DFT results

crystal & symmetry & case & functional & computed energy gap [eV] & lab value \\
\hline
SnSi3 & P3, No. 143 & - & HSE06@PBE & 0.86 & - \\
Sn2HfGeN4 & Cm & - & HSE06@PBE & 1.92 & - \\
Sb4S3Se3 & - & sheet & HSE06@PBE & 1.62 & - \\
SrPbTi2O6 & Pmm2, No. 25 & at 16 GPa & DFT (PBE) & 2.04 & Pb0.5Sr0.5TiO3 (alloy): optical gap = 3.55 eV (film) \\
double perovskite Ba2ZnReO6 & - & - & DFT (PBE) & 0.00 & - \\
CuBr2 & C2/m, No. 12 & - & r2SCAN+D3(BJ) & 0.00 & - \\
HfTaCSi & R3m & +2.4% biaxial strain in the (0001) plane, other dimensions held & DFT (PBE) & 0.00 & - \\
BiSbS3 & - & sheet & HSE06 hybrid DFT & 1.40 & - \\
Ir4GeSi & P-6m2, No. 187 & - & DFT (PBEsol) & 0.00 & - \\
CrSSe & - & sheet, using the VSSe cell parameters & DFT (PBE) & 0.00 & - \\
Li2SeO & P6_3mc, No. 186 & using the Li2SO cell parameters & WC & 0.00 & - \\
Sn4SSeTe2 & P2/m, No. 10 & using the Ge4SSeTe2 cell parameters & DFT (PBEsol) & 0.00 & - \\
W & Im-3m & - & rSCAN & 0.00 & band gap = 0 eV (a metal, no gap) \\
YScBi2O6 & R3, No. 146 & - & DFT (PBE) & 2.53 & - \\
Ta2O5 & C2/m & +0.8% uniaxial strain along [010] & HSE06@PBE & 4.96 & unstrained Ta2O5 (phase not stated): band gap = 4.2 eV (300 K) \\
NaBiO2 & P4mm, No. 99 & - & DFT (PBE) & 1.22 & - \\